Calculated properties

We ran DD-PBE0 on HSE06 geometries on the V_Ge–H_i complex in alpha-germanium (at the measured lattice, charge 0, spin 1/2, about Cs symmetry, nucleus: Ge with 4 Ge at 2.45 to 2.48 Å, 2.48 Å from the atom with the most spin, mean of 2 alike) (remark: probably depends on the cell's size; sensitive to the k-mesh; rough, as it's sensitive to the k-mesh; the isotropic part lacks core polarization) and found that its isotropic ⁷³Ge hyperfine constant is -6.58 MHz and its b(⁷³Ge) (hyperfine tensor with A∥ = a + 2b) is -2.09 MHz.
When Hg_Si in zinc-blende Si0.5Ge0.5 (an ordered alloy, charge 0, spin 1, about C3v symmetry, nucleus: Ge with 3 Si at 2.37 Å and 1 Hg at 2.49 Å, 4.23 Å from the atom with the most spin) is calculated with r2SCAN on HSE06 geometries (remark: the ground state is unsure; the isotropic part lacks core polarization), the isotropic ⁷³Ge hyperfine constant is 4.80 MHz and the b(⁷³Ge) (hyperfine tensor with A∥ = a + 2b) is 0.52 MHz.
We ran r2SCAN on HSE06 geometries on the As_Ge–As_Ge complex in rutile germanium dioxide (P4_2/mnm) (charge +1, spin 1/2, about C2v symmetry, nucleus: Ge with 6 O at 1.85 to 1.92 Å, 2.87 Å from the atom with the most spin) (remark: this charge is never the stable one; the isotropic part lacks core polarization) and found that its isotropic ⁷³Ge hyperfine constant is -28.1 MHz and its b(⁷³Ge) (hyperfine tensor with A∥ = a + 2b) is -0.05 MHz.
When the Ge_Al–Zn_Al complex in 2H-aluminum nitride (charge +1, spin 1/2, about C1 symmetry, nucleus: Ge with 4 N at 1.83 to 1.88 Å, part of the defect, 3.76 Å from the atom with the most spin) is calculated with PBEsol on HSE06 geometries (remark: the isotropic part lacks core polarization), the isotropic ⁷³Ge hyperfine constant is 0.90 MHz and the b(⁷³Ge) (hyperfine tensor with A∥ = a + 2b) is -0.04 MHz.